1. short-circuited TiN(111)/Al0.67Sc0.33N(0001)/TiN(111) capacitor with a wurtzite film and Ti-terminated electrodes, 8 cation planes thick, ordered alloy with zigzag chains of the rarer cation, rock-salt TiN strained to fit the film, abrupt single-domain model, polarized from bottom to top, with one added N atom in the layer of cation plane 6 from the bottom, one per 55 Å², neutral cell: r²SCAN+rVV10 (remark: not checked against measurements; the electrode is strained by up to 5.6%) distance from the added N to the nearest Sc (after relaxation) 2.14 Å, distance from the added N to the nearest N (after relaxation) 1.48 Å, distance from the added N to the nearest Al (after relaxation) 1.84 Å